Simulation summary

Task: estimate the B3LYP-D4/C-PCM result for the second intermediate in the aqueous cleavage of the Si-O bond of Si(CH3)(OH)2-OSi(OH)3 (a cluster model of a low-k organosilicate) by H3PO4 with H3O⁺ (3 further explicit waters, etchant at 1 mol/L, its parts already together, associative path; at this point: adduct).
Answer: Si–O_LG distance (LG: leaving group) 1.939 angstrom

Q: What does B3LYP-D4/C-PCM give for the first intermediate in the aqueous cleavage of the Si-O bond of Si(OH)3-OSn(OH)3 (a cluster model of a silicate of Sn) by HF (3 further explicit waters, etchant at 1 mol/L, associative path; at this point: adduct)?
A: The Si–O_LG distance (LG: leaving group) is 1.649 angstrom, the Si–F bond distance (new bond) is 1.766 angstrom and the angle of the new bond relative to the bond to the leaving group is 92 deg.

Task: estimate the ωB97X-D3(BJ) result for the reactant complex of the gas-phase ligand exchange Co(acac)2 + SiH2I2 → Co(acac)I + SiH2IOC(CH3)(CHC(CH3)(O)) (quartet; acac: acetylacetonate).
Answer: r(Si–O) for the bond made in the reaction 2.85 angstrom and Mayer bond order of the new Si–O bond made by the reaction 0.05

Q: What does B3LYP-D4/C-PCM give for the fourth transition state in the aqueous cleavage of the Si-O bond of Si(OH)F2-OSi(OH)3 (a cluster model of SiO2) by two HF (3 further explicit waters, etchant at 1 mol/L, its parts already together, associative path; at this point: H transfer)?
A: The Si–O_LG distance (LG: leaving group) is 1.852 angstrom and the magnitude of the imaginary vibrational frequency is 443 1/cm.